{"compound": "Mn2In3", "space_group": "P4/m, no. 83", "system": "on the lattice of Ti2In3", "method": "HISS", "net spin moment [Bohr magnetons per atom]": 1.7}
{"compound": "V3SiO", "space_group": "Cmcm, no. 63", "method": "HISS", "density of states within about 0.2 eV of the Fermi energy [states/eV per atom]": 0.334}
{"compound": "ScIn3AlN5", "space_group": "Imm2", "method": "MACE-MPA-0 (machine-learned potential)", "volume per atom [Å3/atom]": 15}
{"compound": "TiNi3", "space_group": "Pmmn, no. 59", "method": "SevenNet-l3i5 (machine-learned potential)", "formation enthalpy [eV/atom]": -0.5, "experiment": "TiNi3 (P63/mmc): formation enthalpy -140.3 kJ/mol, or -0.3635 eV/atom"}